{"formula": "cubic yttria", "sg": "Ia-3", "case": "Hf–vacancy defect pair (HfY–VO), charge 0, spin 1/2, on the Y site with 6 O at a mean 2.28 Å, about C1 symmetry, nucleus: Y with 5 O at 2.24 to 2.35 Å, with the most spin", "xc": "PBEsol on HSE06 geometries", "remark": "hardly checked against measurements for such a metal; the orbital term is left out, and may be large; the isotropic part lacks core polarization", "isotropic part of the ⁸⁹Y hyperfine tensor [MHz]": -23.0, "anisotropic ⁸⁹Y hyperfine parameter b (A∥ = a + 2b) [MHz]": -3.91}